Calculated properties

Calculations on CaPbTeBr2 in P2/m with HSE (remark: doubtful: it includes the strain energy of another functional's geometry) yield an energy of mixing from Pb2TeBr2 and Ca2TeBr2 in the R-3m structure of -5.954 meV/atom.